{"compound": "AlMo(BO3)2", "space_group": "R-3", "system": "double counting: following, kelvin: 600", "method": "r2SCAN+DMFT at 600 K, paramagnetic", "largest long-lived local moment of the paramagnet along a single axis from dynamical mean-field theory [Bohr magnetons]": 2.88, "largest single-axis instantaneous local moment from dynamical mean-field theory [Bohr magnetons]": 3.02}
{"compound": "NiGe₂SiO₇", "space_group": "P1", "system": "double counting: following, kelvin: 600", "method": "r2SCAN+DMFT at 600 K, paramagnetic", "largest long-lived local moment of the paramagnet along a single axis from dynamical mean-field theory [Bohr magnetons]": 1.89, "largest single-axis instantaneous local moment from dynamical mean-field theory [Bohr magnetons]": 1.92}